DFT results

Compound	System	Functional	Remark	Result
Sc/Ta co-substituted Pca2₁ ZrO2 (Sc on 3.12% of cation sites, Ta on 3.12% of cation sites)	zero stress, single Zr30ScTaO64 SQS, single domain, axis 1 ∥ long axis, axis 3 ∥ P (fluorite reference)	r2SCAN+rVV10	not checked against measurements	piezoelectric modulus d33 -2.6 pm/V; piezoelectric modulus d31 -2.8 pm/V; piezoelectric modulus d32 -3.0 pm/V; piezoelectric modulus d15 -3.0 pm/V; piezoelectric modulus d24 8.3 pm/V; effective thin-film piezoelectric constant d33,f, clamped in plane, along c -4.41 pm/V
wurtzite Al0.75Sc0.25N with substitutional Zn on 6.25% of cations, charge-compensated by N vacancies on 2.08% of the N sublattice	σ = 0, monodomain, single SQS configuration, Al33Sc12Zn3N47	r2SCAN+rVV10	this method missed its lab check	piezoelectric modulus d33 13.7 pm/V; piezoelectric modulus d31 -5.1 pm/V; piezoelectric modulus d15 -3.2 pm/V; effective thin-film piezoelectric constant d33,f, clamped in plane, along c 8.51 pm/V
wurtzite Zn0.67Mg0.33O with substitutional Li on 8.33% of cations, charge-compensated by O vacancies on 4.17% of the O sublattice	σ = 0, monodomain, single SQS configuration, Zn28Mg16Li4O46	r2SCAN+rVV10	this method missed its lab check	piezoelectric modulus d33 18.0 pm/V; piezoelectric modulus d31 -7.9 pm/V; piezoelectric modulus d15 -11.3 pm/V; effective thin-film piezoelectric constant d33,f, clamped in plane, along c 9.04 pm/V
wurtzite AlN with Sc on 16.7% of the cation sites, with the dopants confined to every second basal plane	stress-free, Al40Sc8N48 cell, single domain	DFT-LDA	-	piezoelectric modulus d33 10.9 pm/V; piezoelectric modulus d31 -4.3 pm/V; piezoelectric modulus d15 -3.3 pm/V; effective thin-film piezoelectric constant d33,f, clamped in plane, along c 7.01 pm/V
polar Pca2₁ phase of Hf0.5Zr0.5O2 with 6.25 cat.% Sc and F on 3.12% of anion sites	zero stress, single Hf15Zr15Sc2O62F2 SQS, single domain, axis 1 ∥ long axis, axis 3 ∥ P (fluorite reference)	GGA-PBEsol	not checked against measurements	piezoelectric modulus d33 -2.0 pm/V; piezoelectric modulus d31 -2.5 pm/V; piezoelectric modulus d32 -2.4 pm/V; piezoelectric modulus d15 -3.0 pm/V; piezoelectric modulus d24 7.8 pm/V; effective thin-film piezoelectric constant d33,f, clamped in plane, along c -3.55 pm/V
GaN (wurtzite), Ca content 4.17% and Ta content 2.08% of cation sites	σ = 0, monodomain, single SQS configuration, Ga45Ca2TaN48	GGA-PBEsol	the same calculation in r2SCAN+rVV10 missed its lab check	piezoelectric modulus d33 3.5 pm/V; piezoelectric modulus d31 -1.7 pm/V; piezoelectric modulus d15 -3.5 pm/V; effective thin-film piezoelectric constant d33,f, clamped in plane, along c 2.46 pm/V
AlN (wurtzite), Be content 16.7% and Zr content 16.7% of cation sites	σ = 0, monodomain, single SQS configuration, Al32Be8Zr8N48	GGA-PBEsol	the same calculation in r2SCAN+rVV10 missed its lab check	piezoelectric modulus d33 15.7 pm/V; piezoelectric modulus d31 -5.8 pm/V; piezoelectric modulus d15 -2.1 pm/V; effective thin-film piezoelectric constant d33,f, clamped in plane, along c 9.71 pm/V
polar Pca2₁ phase of HfO2 with 12.5 cat.% Y and F on 6.25% of anion sites	zero stress, single Hf28Y4O60F4 SQS, single domain, axis 1 ∥ long axis, axis 3 ∥ P (fluorite reference)	HSE	not checked against measurements	piezoelectric modulus d33 -1.3 pm/V; piezoelectric modulus d31 -2.7 pm/V; piezoelectric modulus d32 -1.5 pm/V; piezoelectric modulus d15 -2.5 pm/V; piezoelectric modulus d24 5.8 pm/V; effective thin-film piezoelectric constant d33,f, clamped in plane, along c -2.58 pm/V